{"formula": "gas-phase reaction GeH3(NEtMe) → GeH2 + HNEtMe", "xc": "transition-state theory on ωB97M(2)//PBE0-D3(BJ)", "remark": "not checked against measurements", "common logarithm of the unimolecular rate coefficient in the high-pressure limit (s⁻¹), 200 °C": -11.1, "common logarithm of the unimolecular rate coefficient in the high-pressure limit (s⁻¹), 300 °C": -6.9, "common logarithm of the unimolecular rate coefficient in the high-pressure limit (s⁻¹), 400 °C": -3.8}
{"formula": "gas-phase reaction HfCl3(OMe) → HfHCl3 + HCHO", "xc": "transition-state theory on PBE0-D3(BJ)", "remark": "not checked against measurements; the saddle lies below the separated products", "common logarithm of the unimolecular rate coefficient in the high-pressure limit (s⁻¹), 200 °C": -15.3, "common logarithm of the unimolecular rate coefficient in the high-pressure limit (s⁻¹), 300 °C": -10.2, "common logarithm of the unimolecular rate coefficient in the high-pressure limit (s⁻¹), 400 °C": -6.5}
{"formula": "gas-phase reaction AsH2(NHtBu) → AsH + tBuNH2", "xc": "transition-state theory on CCSD(T)//PBE0-D3(BJ)", "remark": "not checked against measurements; the products need a change of spin", "common logarithm of the unimolecular rate coefficient in the high-pressure limit (s⁻¹), 200 °C": -7.0, "common logarithm of the unimolecular rate coefficient in the high-pressure limit (s⁻¹), 300 °C": -3.4, "common logarithm of the unimolecular rate coefficient in the high-pressure limit (s⁻¹), 400 °C": -0.9}
{"formula": "gas-phase reaction GeH3(OMe) → GeH4 + HCHO", "xc": "transition-state theory on ωB97M-V//PBE0-D3(BJ)", "remark": "not checked against measurements; a structure keeps a stray imaginary mode", "common logarithm of the unimolecular rate coefficient in the high-pressure limit (s⁻¹), 200 °C": -18.1, "common logarithm of the unimolecular rate coefficient in the high-pressure limit (s⁻¹), 300 °C": -12.7, "common logarithm of the unimolecular rate coefficient in the high-pressure limit (s⁻¹), 400 °C": -8.9}
{"formula": "gas-phase reaction Mo(NtBu)2(OtBu)2 → Mo(NtBu)2(OH)(OtBu) + Me2C=CH2", "xc": "transition-state theory on ωB97M-V", "remark": "not checked against measurements", "common logarithm of the unimolecular rate coefficient in the high-pressure limit (s⁻¹), 200 °C": -11.3, "common logarithm of the unimolecular rate coefficient in the high-pressure limit (s⁻¹), 300 °C": -6.8, "common logarithm of the unimolecular rate coefficient in the high-pressure limit (s⁻¹), 400 °C": -3.7}
{"formula": "the gas-phase reaction Si(nPr)F3 → SiHF3 + propene", "xc": "transition-state theory on r2SCAN-D4//PBE0-D3(BJ)", "remark": "not checked against measurements", "common logarithm of the unimolecular rate coefficient in the high-pressure limit (s⁻¹), 200 °C": -21.3, "common logarithm of the unimolecular rate coefficient in the high-pressure limit (s⁻¹), 300 °C": -15.3, "common logarithm of the unimolecular rate coefficient in the high-pressure limit (s⁻¹), 400 °C": -11.0}
{"formula": "gas-phase reaction Ti(MeCp)(OtBu)3 → Ti(MeCp)(OH)(OtBu)2 + Me2C=CH2", "xc": "transition-state theory on r2SCAN-D4//PBE0-D3(BJ)", "remark": "not checked against measurements", "common logarithm of the unimolecular rate coefficient in the high-pressure limit (s⁻¹), 200 °C": -9.7, "common logarithm of the unimolecular rate coefficient in the high-pressure limit (s⁻¹), 300 °C": -5.6, "common logarithm of the unimolecular rate coefficient in the high-pressure limit (s⁻¹), 400 °C": -2.7}
{"formula": "the gas-phase reaction ZnMe(NHEt) → ZnHMe + HN=CHMe", "xc": "transition-state theory on CCSD(T)//PBE0-D3(BJ)", "remark": "not checked against measurements", "common logarithm of the unimolecular rate coefficient in the high-pressure limit (s⁻¹), 200 °C": -5.6, "common logarithm of the unimolecular rate coefficient in the high-pressure limit (s⁻¹), 300 °C": -2.3, "common logarithm of the unimolecular rate coefficient in the high-pressure limit (s⁻¹), 400 °C": 0.0}